{"formula": "zincochromite (ZnCr2O4)", "case": "structure optimized with r2SCAN+U", "xc": "PBE0", "calculated least direct gap [eV]": 5.37}